Simulation summary

Formula  Symmetry  Method  one-dimensional root-mean-square displacement of tellurium at 298 K from dispersion-corrected r2SCAN [Å]
sulvanite-type Cu₃TaTe₄  -  r2SCAN+rVV10, harmonic  0.1009
BaMgTe₂  Pnma, #62  r2SCAN+rVV10, harmonic  0.1145